We ran GGA-PBEsol on a (0001) slab of Mo5W2 (R-3m, no. 166) (19.0-Å-thick slab) and found that its mean nearest-neighbour distance is 2.638 Å, its film thickness t from the outermost nuclear positions is 17.59 Å and its minimum atomic pair distance r_min is 2.457 Å.

When a neutral selenium-site vacancy in 1T-PtSe2 ((0001) biaxial strain ε = -2%, 27-atom cell, Pt-rich limit) is calculated with PBE+D3(BJ), the ΔEf is 1.55 eV.

We ran r²SCAN on As2Ga4PSb (P-42m, no. 111) and found that its stiffness matrix element C33 is 112.3 GPa, its stiffness matrix element C44 is 57.00 GPa, its Voigt-Reuss-Hill Poisson ratio ν_VRH is 0.232, its empirically predicted hardness HV is 6.846 GPa, its polycrystalline longitudinal sound velocity is 5.033 km s⁻¹ and its transverse acoustic velocity vT in polycrystalline form is 2.973 km s⁻¹.

We ran HSE on NSSe2Tl3 (Cm, no. 8) and found that its calculated E_gap is 0.95 eV.

When a (0001) slab of α-B (R-3m, no. 166) (8.3-Å-thick slab) is calculated with GGA-PBE (remark: doubtful: it includes the strain energy of another functional's geometry), the γ_surf is 3.52 J m⁻².

We ran GGA-PBEsol on a (11-20) film of SrSi2 (about 10 Å thick, with La for the outermost Sr) and found that its mean nearest-neighbour distance is 2.641 Å, its height difference Δz between the highest and lowest atoms is 8.224 Å and its distance from a substituent to the closest unsubstituted atom of the slab is 3.195 Å.

We ran GGA-PBEsol on a neutral magnesium-site vacancy in MgO3Si (R32, no. 155) (simulation box of 40 atoms) and found that its total spin magnetic moment of the cell is 2 μ_B and its largest on-site spin moment is 0.304 μ_B.

When carbon replacing nitrogen (next to 3 Ti and 3 Zr) in HfN3TiZr (P3m1, no. 156) (1 in every 12 substituted) is calculated with GGA-PBE (remark: doubtful: it includes the strain energy of another functional's geometry), the substitution energy E_sub is 1.66 eV.

We ran PBE+D3 on Al2AsInP2 (Cm, no. 8) and found that its calculated E_gap is 1.34 eV.

When AlGaIn2N4 (Pm, no. 6) is calculated with GGA-PBE, the maximum zone-centre vibrational frequency of the computational cell is 660.1 cm^-1 and the mixing energy relative to Ga3AlN4 and In3AlN4 in the Pm structure is -1.124 meV per atom.

When alpha-ClCs is calculated with PBE0, the calculated E_gap is 7.41 eV. As measured, ClCs (Pm-3m) has a band gap of 8.2 eV.

When a (0 1 0) slab of InN6Sc5 (Cmmm, no. 65) (20.5-Å-thick slab) is calculated with GGA-PBE, the mean nearest-neighbour distance is 2.227 Å, the film thickness t from the outermost nuclear positions is 18.44 Å and the minimum atomic pair distance r_min is 2.167 Å.